Q: What does PET-OMat-S (machine-learned potential) give for LaVMo2 (P2/m) (on the lattice of HfVMo2)?
A: The lowest optical phonon frequency at Γ (imaginary shown as negative) is 101.5 cm^-1.

Task: estimate the PBEsol result for ScPb2NbO6 (Amm2) (+1% biaxial strain in the (001) plane).
Answer: lowest optical phonon frequency at Γ (imaginary shown as negative) 40.96 cm^-1, average high-frequency dielectric constant 6.287 and static refractive index n(0) averaged over directions 2.507